First-principles data

With CHGNet 0.3.0 (machine-learned potential), we obtain for SnGe in F-43m a mean atomic volume of 30.4 Å3/atom.

With DFT (PBEsol), we obtain for Heusler AuCuZn2 in Fm-3m a computed E_g of 0.00 eV.